First-principles data

Compound & Space group & Case & Method & Remark & Result & lab value \\
\hline
monoclinic Ga3Bi3TeSe5 & Cm & - & r²SCAN & doubtful: the gap is so narrow that the bands may be inverted & hole effective mass (harmonic mean over directions) 0.202 m₀ & - \\
hexagonal Ga2S3 & - & biaxially strained by +2% in the (11-20) plane & HSEsol & - & computed band gap 2.74 eV & unstrained Ga2S3 (Cc): band gap 2.8 eV \\
orthorhombic Hf2N & Pnnm & - & HSE06 & - & lowest ω_opt(Γ) (< 0 if imaginary) 68.87 cm-1 & - \\
monoclinic PbTiO3 & P21/m & biaxially strained by +1.5% in the (100) plane & r²SCAN & - & energy relative to the unstrained structure 2.006 meV atom⁻¹; mean in-plane stress (negative in compression) 1.401 GPa & - \\
trigonal BaCd2O3 & P-3m1 & - & r²SCAN & - & lowest ω_opt(Γ) (< 0 if imaginary) 66.69 cm-1; lattice thermal conductivity κL along c at 300 K 3.256 W/(m K) & - \\
rhombohedral Pb5S2Se2Te & R3m & -2% axial strain in the [0001] direction & MACE-MPA-0 (machine-learned potential) & - & cell volume per atom 29.8 Å3/atom & - \\
monoclinic WP2 & - & applied [100]–[010] shear of +5.4% & PBEsol & - & resistivity ρ at 300 K 47.7 μΩ cm & - \\
rhombohedral BiSb7 & R3m & - & LDA & - & polycrystalline shear wave velocity 1.931 km/s; Debye temperature ΘD from the average sound velocity 204.2 K & - \\
orthorhombic Ba2Au2Sn & Immm & - & PBEsol & - & bulk modulus B 48 GPa & - \\
orthorhombic MoAl2 & Cmcm & - & HSEsol & - & computed band gap 0.00 eV & MoAl2 (phase not stated): band gap 0 eV (metallic, no gap) \\
tetragonal MgCu2SnS4 & P-42m & - & PET-OMat-S (machine-learned potential) & - & cell volume per atom 21.0 Å3/atom & - \\
Ga3B2As5 & I-4m2 & - & PBEsol & without LO-TO splitting & highest phonon wavenumber at q = 0 (without LO–TO splitting) 599 cm-1 & - \\
tetragonal In2SnS & I-42d & +0.75% axial strain in the [110] direction & r²SCAN & - & lowest ω_opt(Γ) (< 0 if imaginary) 42.75 cm-1 & - \\
NiPt2Au9 & C2/m & -1.5% biaxial strain in the (001) plane & PET-OMat-S (machine-learned potential) & - & energy relative to the unstrained structure 3.957 meV atom⁻¹; mean in-plane stress (negative in compression) -2.661 GPa & - \\
triclinic Au2Hg2Sc2TeS5 & P1 & - & HISS & - & computed band gap 2.66 eV & - \\
orthorhombic CaYC4 & Cmmm & - & r²SCAN & - & lowest ω_opt(Γ) (< 0 if imaginary) 101.9 cm-1 & - \\
triclinic AgAl5 & P1 & - & r²SCAN & doubtful & D(E) averaged from about 0.2 eV below to about 0.2 eV above EF 0.345 states/eV per atom & - \\
monoclinic Sc3Br2ClI6 & Cm & - & DD-r2SCANH & - & computed band gap 4.66 eV & - \\
1T-PdSe2 & - & uniaxially strained by +2% along [0001], zero transverse strain & MACE-MPA-0 (machine-learned potential) & - & lowest ω_opt(Γ) (< 0 if imaginary) 103.8 cm-1 & - \\
In2GaB6 & R-3m & - & WC & - & computed band gap 0.00 eV & - \\
tetragonal FeCo4Ge3 & P4/mmm & - & PBEsol & - & lowest ω_opt(Γ) (< 0 if imaginary) 67.50 cm-1 & - \\
trigonal RbLiSnCl6 & P312 & at 2 gigapascals & r²SCAN & without LO-TO splitting & highest phonon wavenumber at q = 0 (without LO–TO splitting) 338 cm-1 & - \\
tetragonal ordered AlAs0.8Sb0.2 & I-4m2 & -1% axial strain in the [001] direction & MS1 & - & energy relative to the unstrained structure 0.587 meV atom⁻¹; uniaxial stress (tension positive) -0.750 GPa & - \\
tetragonal Ag2CdZrS4 & I-42m & biaxially strained by -1.5% in the (100) plane & HSE06 & - & lowest ω_opt(Γ) (< 0 if imaginary) 39.82 cm-1 & - \\